Computed values

DFT-HSE06 predicts that a (131)-oriented orthorhombic gallium antimonate surface (Cmmm) (O termination above O and GaSb, from the bulk band edges) has a VBM depth below vacuum of 8.13 eV.